Simulation summary

When KTl$_2$TcBr$_8$ (space group P2/m, no. 10) is calculated with r2SCAN+rVV10, the μ_Tl is -0.06 μ_B and the μ_Tc is 1.93 μ_B.

When Sr$_3$Ca$_2$Ga$_2$ (space group C2/m, no. 12) is calculated with r2SCAN, the μ_Ga is 0.08 μ_B.

When KGeVS$_3$ (space group P2$_1$/m, no. 11) is calculated with r2SCAN, the μ_V is 1.73 μ_B.

We ran r2SCAN on La (space group Im-3m) and found that its μ_La is 0.34 μ_B.

We ran r2SCAN on Fe3Co4Ge (space group P4/mmm) and found that its μ_Co is 1.78 μ_B.

We ran r2SCAN on Li$_2$AgPuCl$_6$ (space group R3, no. 146) and found that its μ_Pu is 4.71 μ_B.

When RaPa2S5 (space group I4/mcm) is calculated with r2SCAN+rVV10, the μ_Pa is 0.78 μ_B.

We ran r2SCAN on CeCrOSe$_2$ (space group C2/m, no. 12) and found that its μ_Ce is 0.87 μ_B.

We ran r2SCAN+rVV10 on K$_2$LiGdCl$_6$ (space group Fm$\bar{3}$m, no. 225) and found that its μ_Gd is 6.93 μ_B.

When Ti$_4$CoPd$_3$ (space group P4/mmm, no. 123) is calculated with r2SCAN, the μ_Co is 1.31 μ_B.

When Rb$_2$YNpSe$_4$ (space group P2/m, no. 10) is calculated with r2SCAN+rVV10, the μ_Np is 3.74 μ_B.

We ran r2SCAN on VMnGa (space group I4mm, no. 107) and found that its μ_V is -1.97 μ_B, its μ_Mn is 3.32 μ_B and its μ_Ga is -0.03 μ_B.